First-principles data

At the r2SCAN ΔSCF on r2SCAN+rVV10 geometries level, a C atom (bonded to 3 H and Al; one of 2 alike) of intact adsorbed AlHMe2 on α-cristobalite SiO$_2$(101) with OSiMe3 and OH coverages of 2.4 and 2.4 nm⁻² (coverage 0.61 per nm²) (remark: not checked against measurements; one of several forms of this termination) shows a core-level C 1s binding-energy shift (relative to C bonded to 3 H and Al in gaseous AlHMe2) of -1.83 eV, an initial-state part of the C 1s shift (relative to C bonded to 3 H and Al in gaseous AlHMe2) of -0.89 eV and a final-state (screening) part of the C 1s shift (relative to C bonded to 3 H and Al in gaseous AlHMe2) of -0.94 eV.
According to HSE06 ΔSCF on r2SCAN+rVV10 geometries, a C atom (in C9H17N2Zr; bonded to 3 H and N; one of 4 alike) of the adsorbed product of the step O-H* + ZrCp(NMe2)3 → O-Zr(C5H5)(NMe2)2* + HNMe2 on hydroxyl-covered monoclinic HfO$_2$($\bar{1}$11) with OH densities of 2.3 nm⁻² (terminal) and 2.3 nm⁻² (bridging) (coverage 0.76 per nm²) (remark: not checked against measurements; the product may have lower forms) has a ΔE$_B$(C 1s) vs. gas-phase CpZr[N(CH3)2]3 (C bonded to 3 H and N) of -0.52 eV.